{"compound": "PbO2", "space_group": "Pnma", "system": "Cd replacing Pb (Cd_{Pb}), 1 of 8 replaced", "method": "DFT (r2SCAN)", "lattice constant a [Å]": 8.084, "lattice constant b [Å]": 3.520, "lattice constant c [Å]": 5.602, "mean distance from the doped site to its 7 nearest neighbours [Å]": 2.310, "change in volume per atom [%]": -0.379}
{"compound": "La6PdIn2", "space_group": "P-62m", "method": "DFT (r2SCAN)", "lattice constant a [Å]": 9.105, "lattice constant c [Å]": 3.999, "density [g/cm³]": 6.763, "mean distance to the nearest neighbour [Å]": 3.232, "mean distance from Pd to its 6 nearest neighbours [Å]": 3.000}
{"compound": "CaMg2S3", "space_group": "P-3m1", "method": "hybrid DFT (HSE06)", "lattice constant a [Å]": 3.792, "lattice constant c [Å]": 9.296, "density [g/cm³]": 2.652, "mean distance to the nearest neighbour [Å]": 2.654, "shortest distance between two atoms [Å]": 2.624}
{"compound": "Hf4ZrCN4", "space_group": "I4mm", "system": "O replacing N (O_{N}) (site 1 of 4), 1 of 20 replaced", "method": "DFT (r2SCAN)", "lattice constant a [Å]": 3.221, "lattice constant c [Å]": 22.88, "mean distance from the doped site to its 6 nearest neighbours [Å]": 2.353, "change in volume per atom [%]": 0.070}
{"compound": "BaZrO3", "space_group": "I4/mcm", "system": "Ca replacing Zr (Ca_{Zr}), x_Ca = 8.33%", "method": "DFT (r2SCAN)", "lattice constant a [Å]": 5.972, "lattice constant c [Å]": 8.462, "mean distance from the doped site to its 6 nearest neighbours [Å]": 2.254, "change in volume per atom [%]": 1.514}
{"compound": "HfNb2WN2", "space_group": "P4mm", "method": "DFT (r2SCAN)", "lattice constant a [Å]": 3.117, "lattice constant c [Å]": 8.241}
{"compound": "ScZrRuIn", "space_group": "P4mm", "system": "Nb substituting for Sc, 1 in 8", "method": "DFT (r2SCAN)", "lattice constant a [Å]": 3.217, "lattice constant c [Å]": 7.521, "mean distance from the doped site to its 13 nearest neighbours [Å]": 3.019, "change in volume per atom [%]": -0.164}
{"compound": "TaW3S3Se5", "space_group": "P1", "system": "vanadium replacing W (next to 1 S and 5 Se), 1 of 6 replaced", "method": "r²SCAN+D3(BJ)", "lattice constant a [Å]": 3.295, "lattice constant b [Å]": 5.704, "lattice constant c [Å]": 13.04, "mean distance from the doped site to its 6 nearest neighbours [Å]": 2.464, "change in volume per atom [%]": -0.400}
{"compound": "Ba2Mg6Ge3", "space_group": "P31m", "method": "DFT (r2SCAN)", "lattice constant a [Å]": 8.504, "lattice constant c [Å]": 4.629}
{"compound": "Ba2Mg3Ag", "space_group": "R-3m", "system": "Sr replacing Ba (Sr_{Ba}), 1 of 8 replaced", "method": "DFT (r2SCAN)", "lattice constant a [Å]": 6.356, "lattice constant c [Å]": 16.11, "mean distance from the doped site to its 16 nearest neighbours [Å]": 3.780, "change in volume per atom [%]": -1.196}
{"compound": "LuSbI6", "space_group": "C2", "method": "r²SCAN+D3(BJ)", "lattice constant a [Å]": 7.453, "lattice constant b [Å]": 12.91, "lattice constant c [Å]": 7.392}
{"compound": "Pt9Sn2Sb", "space_group": "P4/mmm", "method": "DFT (r2SCAN)", "lattice constant a [Å]": 4.037, "lattice constant c [Å]": 12.09}